Computed values

Crystal & Symmetry & Method & G$_{VRH}$ [GPa] & Modulus of elasticity (Hill average) [GPa] & Elastic tensor component C$_{11}$ [GPa] & Elastic tensor component C$_{12}$ [GPa] & Elastic tensor component C$_{13}$ [GPa] & Elastic tensor component C$_{33}$ [GPa] \\
\hline
SiGe & I-4 & GFN1-xTB (tight binding) & 40.37 & 103.2 & 124.3 & 50.71 & 57.47 & 117.5 \\